compound; symmetry; system; method; remark; result
lithium indium fluoride (LiInF3); -; (001) film, film thickness ~13 Å, plane indexed on the ordered lattice; DFT-HSE06; -; E_vac − E_F 5.4 eV
Ru3Co2Al5 intermetallic; #10; -; DFT-HSE06; -; computed bandgap energy 0.0 eV
V2W3N5; P-6m2; Sn substituting for V, 1 in 8; DFT-HSE06; doubtful: the cells may differ in a second way, such as a distortion that only some of them made, so their differences needn't come from the stated change; N(E) within ~0.4 eV of E_F 0.299 states/eV per atom
Ca2SF2; -; (11-20) film, film thickness ~10 Å, plane indexed on the ordered lattice; HSEsol; -; ionization potential 5.2 eV
tantalum molybdenum nitride (TaMoN); #129; Sb atom occupying a Mo lattice site (Sb_Mo), Sb doping level: 25%; DFT-r2SCAN; -; N(E) within ~0.4 eV of E_F 0.370 states/eV per atom
CaScMg4Cu4 intermetallic; #2; -; DFT-PBEsol; -; E_form 0.0 eV per atom
RhPt3 intermetallic; #221; (111) facet, thickness t = 4.5 Å; WC; -; E_vac − E_F 5.6 eV
scandium tin telluride (Sc7Sn2Te2); #44; -; DFT-PBEsol; -; N(E) within ~0.4 eV of E_F 1.128 states/eV per atom